DFT results

Compound & Space group & System & Functional & δ(Ru) relative to metallic Ru [mm/s] & eQV_zz(Ru) [mm/s] \\
\hline
TaFeRuGa & F4̄3m & 99Ru nuclear gamma resonance (NGR) spectrum & r²SCAN & -0.23 & 0.00 \\